DFT results

Task: estimate the r²SCAN ΔSCF on r²SCAN+rVV10 geometries result for a Zn atom (in C2H5OZn; bonded to O, and to 2 O of the surface) of the adsorbed product of the step O-ZnEt* + H2O2 → O-Zn(OEt)* + H2O (earlier: ZnEt2 binds at O-H and loses Et as C2H6) on hydroxylated wurtzite ZnO(0001), with 5.6 bridging OH per nm² (coverage 0.92 per nm²) (remark: its lab check passed, but had no case like this; the slab has an unscreened polarization field; the product may have lower forms).
Answer: Zn 2p3/2 XPS shift due to final-state effects, measured from the substrate's own peak 0.16 eV